Simulation summary

With LAK ΔSCF on r²SCAN geometries, we obtain for a Zn atom (with a share of the trapped electrons; neighbours O at 1.90 and 2.13 Å; nearest metal Zn at 2.38 Å; 1.71 Å from the defect) at an O vacancy with one H 4.0 Å away (charge -1; as H on metal; the missing O was bonded to 1 Ga and 2 Zn; the metals nearest to the vacant site are Zn at 1.4 Å, Zn at 1.7 Å, Ga at 2.1 Å, Ga at 3.1 Å and Zn at 3.2 Å) in a-Ga-Zn-O (cation ratio Ga:Zn = 1:2) (remark: not checked against measurements; a learned potential made the glass; metals trap two of the electrons, and in HSE06 such forms are almost never as stable as charge +1; without the cell's charged background, about 0.2 eV higher per unit of positive charge) a Zn 2p core-level binding energy shift relative to the Zn average in the defect-free film of 0.02 eV. With r²SCAN+rVV10//rev-vdW-DF2, we obtain for the reaction cyclo[C(CH)CHCHCHCH]* → cyclo[CCHCHCHCH]* + CH* on Si-terminated HfSi(210) (axes b < c < a) (remark: not checked against measurements) a reaction energy for separately adsorbed reactants and products of -0.37 eV. With HSE06 ΔSCF, we obtain for a Si atom (bonded to 3 N at 1.77 to 1.86 Å; 0.0 Å from the defect's centre; 5.2 Å into the amorphous Si3N4 from the interface at the N face (000-1) of Al0.25Ga0.75N) at a Si dangling bond (backed by three N) (charge -1; 5.2 Å into the amorphous Si3N4 from the interface at the N face (000-1) of Al0.25Ga0.75N) in a stack of Si3N4 on the polar faces of Al0.25Ga0.75N (remark: atoms' shifts narrowly missed their lab check; one small model of the interface; the frozen core made Si's shifts 12% too large in test molecules) a Si 2p core-level shift relative to the same atom in the defect-free structure of -1.85 eV. With hybrid DFT (HSE06), we obtain for the Ti_{Ga}–Ca_{Ga} pair in β-Ga2O3 (most favourable atomic arrangement for each defect charge) (remark: not checked against measurements) a ΔE_f (q = 0) at a hydrostatic volume change ΔV/V_0 = -1.5% of 226 meV, a ΔE_f (q = 0) at a hydrostatic volume change ΔV/V_0 = +1.5% of -224 meV, a change in defect formation energy at -2% biaxial strain in the (001) plane for charge state 0 of 472 meV, a change in defect formation energy at +2% biaxial strain in the (001) plane for charge state 0 of -491 meV, a formation energy change ΔE_form of the defect in charge state 0 (uniaxial stress ∥ [100], -1% strain) of 54 meV and a formation energy change ΔE_form of the defect in charge state 0 (uniaxial stress ∥ [100], +1% strain) of -54 meV. Calculations on gaseous BFBr (name: bromofluoroboron) with binary-encounter-Bethe (BEB) theory on G0W0 levels//ωB97X-D3(BJ) (remark: this method missed its lab check) yield a peak electron-impact TICS of 6.82 Å². With ωB97X-D3(BJ), we obtain for the transition state of the gas-phase protolysis MoO2F2 + CH3CH(CH3)OH → MoO2(CH3CH(CH3)O)F + HF (reaction path with spin multiplicity 1) a length of the developing hydrogen–fluorine bond of 1.11 Å and a Mayer bond order (MBO) of the H–F bond being formed of 0.54. With r²SCAN+rVV10, we obtain for a gain peak (mostly the C-H stretch of CH3 bonded to N; the 3rd highest in wavenumber of 3 such) in the infrared difference spectrum (after less before, reacting groups only, field normal to the surface, 20 cm-1 line width) of the step SiMe3* → SiMe2* + Me* (earlier: SiMe3(NMe2) dissociates at its bond to NMe2) on uncovered (0001) face of ruthenium (computational cell 1.0 nm² in area) (remark: not checked against measurements; the product may have lower forms) a ΔI_IR gained per cell (equal-height single line) of 3.8 km/mol. Calculations on H2 adsorbed on the H-precovered (6.6 nm⁻²), Al/Co-terminated CoAl(110) surface (slab area 0.91 × 10⁻¹⁴ cm² per cell) with r²SCAN+rVV10//rev-vdW-DF2 (remark: the same calculation in rev-vdW-DF2 missed its lab check on clean surfaces; a stray imaginary mode, so a lower structure may lie near; an adsorbed state may be short-lived; only a state on top of the layer, and a chemisorbed one may have been missed; the slab's lower magnetic state isn't used) yield an energy of adsorption (negative = exothermic) of -0.05 eV. With r²SCAN+rVV10, we obtain for non-polar orthorhombic (Pbcn) HfO2 with Se on 1.56% of the anion sites (stress-free, Hf32O63Se cell) an ECN(Hf) of 5.8, a d_mean(Hf), bond length of 2.085 Å, an ECN(O) of 2.9, a d_mean(O), bond length of 2.084 Å, an ECN(Se) of 3.8 and a d_mean(Se), bond length of 2.553 Å. With r²SCAN-D4/SMD//B3LYP-D4, we obtain for the Si(NH2)2(OH)-NHSiH3 + HF reaction in water (Si–N bond breaking, silicon nitride cluster model) (no added explicit water, 1 mol L⁻¹ etchant, associative reaction path) (remark: this method missed its lab check; the change with temperature is unreliable; probably overstates the barrier, as another protonated group would leave first; ωB97M-V's Si-N barriers are far below those from measured etch rates) a log10 of the Eyring rate constant per bond (s⁻¹) at 80 °C and 1 M etchant of -2.5. With DFT (r2SCAN), we obtain for interstitial O near the interface of Al2O3 on Si(001) (0.6 Å into the Si from interface 2, the lower (001) face of Si against Al2O3, bonded to 2 Si at charge 0, bonded to 2 Al at charge -2, Fermi level at the VBM of Si, against O2 molecules) (remark: one site in one model; its depth differs with its charge; not checked against measurements) a formation energy of the -1 charge state of -2.02 eV. With DFT (r2SCAN), we obtain for an O atom (bonded to 1 Ga and 3 Zn; 2.88 Å from the defect) at an O vacancy holding two H (charge +2; as one H on metal and a hydroxyl; the missing O was bonded to 3 In and 1 Zn; nearest metals In at 2.0 Å, Zn at 2.3 Å, In at 2.4 Å, In at 2.8 Å and Zn at 2.8 Å) in amorphous In-Ga-Zn-O (In:Ga:Zn = 2:1:3) (remark: such values missed their lab check; a learned potential made the glass; the sign means little, as η is near 1) a NQCC C_Q for ¹⁷O of 2.73 MHz and an EFG asymmetry parameter η of 0.94.